Crystal & Symmetry & Functional & Absorption of a small sphere in water (400 to 700 nm) [μm²/μm³] & Absorption of a small sphere in water (700 to 1350 nm) [μm²/μm³] \\
\hline
Zr2Ir & Pnma & r²SCAN & 13 & 4.8 \\
Pd4Cu3YO12 & Im-3, #204 & r²SCAN+U & 14 & 3.2 \\
Ga2Cu4Y2Ca & C2/m, #12 & r²SCAN & 30 & 4.3 \\
Cu2YCeSi2 & P-3m1, #164 & r²SCAN & 21 & 4.9 \\